With r2SCAN on r2SCAN+rVV10 geometries, we obtain for a surface Al atom (bonded to 3 O, and to O of the adsorbate; 0.4 Å above the adsorbate-free surface's top heavy atom) beside reacted AlMe2(OiPr) (split into C4H10AlO (on Al and O) and CH3 (on Al)) on pristine α-Al₂O₃(0001) (coverage 0.73 per nm²) (remark: other products may be lower) an atoms-in-molecules (AIM) charge on Al in the ground state of 2.48 e and a final-state Bader charge of Al, including the core-hole charge of 2.94 e.